When a neutral I vacancy defect (next to 1 Cd and 2 Mg) in a sheet of ordered Mg0.5Cd0.5I2 (36-atom supercell) is calculated with DFT (PBEsol), the out-of-plane distance between the outermost atoms is 3.540 Å, the avg. 1NN radial relaxation around the defect (+ outward, − inward) is 0.354 Å and the largest displacement of a host atom is 0.374 Å.

We ran DFT (PBEsol) on an In substitutional on Mn in a sheet of MnNiCl4 (doped with 16.7% indium) and found that its out-of-plane distance between the outermost atoms is 2.772 Å, its average of the 6 shortest interatomic distances from the doping site is 2.516 Å and its per-atom area change ΔA/A_0 is 0.913 %.